Simulation summary

Calculations on Ge4SSe2Te [Pm, no. 6] with r²SCAN+rVV10 (remark: doubtful: the cell and its end members may not have kept one structure) yield an energy of mixing from Ge4SSe3 and Ge4STe3 in the Pm structure of 10.44 meV/atom.